First-principles data

At the r2SCAN+rVV10 level, a top Ti atom (originally bonded to 5 O) carrying 2 tfac (the surface has 2 H on its O atoms; tfac = trifluoroacetylacetonate) on bare rutile TiO2(110) (1.15 nm² cell) (remark: a state may be metastable; sensitive to the slab's thickness) shows a Bader charge of the Ti atom of 2.38 e, a net Bader charge of all ligands of -1.35 e, an outward atomic displacement of Ti of 0.98 angstrom, a shortest surface bond of the Ti atom of 1.93 angstrom and a no. of Ti-surface bonds left of 4.